Crystal; Space group; Functional; Remark; Top optical phonon [cm⁻¹]
rock-salt TiN; Fm-3m; PBE; without LO-TO splitting; 508